Computed values

Formula  Space group  Case  Functional  Result
triclinic tungsten trioxide  -  F in an interstitial position  r2SCAN, against HSE06's band edges  E_C − E_D 1.68 eV; acceptor ionization energy 1.30 eV; ionization energy of the deepest defect level, measured from the nearer band edge 1.30 eV
MgB₉N  R3̄m  C-on-N substitution  r2SCAN, against HSE06's band edges  E_C − E_D 1.90 eV; ionization energy of the deepest defect level, measured from the nearer band edge 0.72 eV; acceptor ionization energy 1.65 eV; classical capture barrier 0.98 eV; acceptor PL peak energy 1.25 eV